formula; system; method; remark; result
an extra Ru atom in amorphous MgSiO3; charge +3, Fermi level at mid-gap, mean over cells' lowest sites; DD-PBE0 on r2SCAN geometries; "not checked against measurements; a learned potential made the glass"; solution energy (against a free Ru atom) -1.75 eV
freestanding (110)-oriented monoclinic ZrO2 (P21/c) thin film with a thickness of 8 cation layers; 3 NH3 adsorbed on each surface per 39 Å² cell; r2SCAN+rVV10; "the same calculation in HSE06 missed its lab check; some molecules are loosely bound and turn easily; sensitive to the arrangement of H; the k-mesh can miss a band edge"; ionisation energy (from the bulk band edge, mean of both faces) 5.55 eV